Simulation summary

- SrPbW2O8 (space group I-4): DFT-LDA ΔH_mix relative to PbWO₄ (I41/a) and SrWO₄ (I41/a) -0.165 meV atom⁻¹